DFT results

## Cd₂MnNiO₄ [P3m1], SL with (m, n) = (1, 1)
HSE06 results
remark: not the ground state
largest spin moment on one atom: 3.842 μB

## CrPCl, atomically thin sheet, bilayer, 180° twist, P on top of P
rev-vdW-DF2 results
largest spin moment on one atom: 2.359 μB
binding energy of the two layers: 0.281 J/m²